When the reaction Ru(acac)2(CO)2* → Ru(acac)(CO)2* + acac* on Ru(10-11) (acac: acetylacetonate) is calculated with harmonic transition-state theory on RPBE//rev-vdW-DF2, the log10 of the forward rate constant in s⁻¹ (200 °C) is 12.1, the log10 of the forward rate constant in s⁻¹ (300 °C) is 12.2, the log10 of the forward rate constant in s⁻¹ (400 °C) is 12.3, the log10 of the backward rate constant in s⁻¹ (300 °C, per site at unit coverages) is -2.2 and the log10 of the reaction probability per collision from the gas (300 °C) is -6.8.

We ran harmonic transition-state theory on RPBE//rev-vdW-DF2 on CF3C(O)CO* dissociation into CF3CO* and CO* on Ir(100) and found that its log10 of the forward rate constant in s⁻¹ (200 °C) is 13.0, its log10 of the forward rate constant in s⁻¹ (300 °C) is 13.1, its log10 of the forward rate constant in s⁻¹ (400 °C) is 13.1 and its log10 of the backward rate constant in s⁻¹ (300 °C, per site at unit coverages) is -3.0.

We ran harmonic transition-state theory on r2SCAN+rVV10//rev-vdW-DF2 on the formation of cyclo[C(CHCH3)CHCHCHCH]* and OH* from adsorbed ethylcyclopentadienyl and O* on Rh(100) (remark: the same calculation in rev-vdW-DF2 missed its lab check on barriers; a lower path, on which other bonds change too, may exist) and found that its log10 of the forward rate constant in s⁻¹ (200 °C, per site at unit coverages) is 3.2, its log10 of the forward rate constant in s⁻¹ (300 °C, per site at unit coverages) is 4.7, its log10 of the forward rate constant in s⁻¹ (400 °C, per site at unit coverages) is 5.8 and its log10 of the backward rate constant in s⁻¹ (300 °C, per site at unit coverages) is 0.7.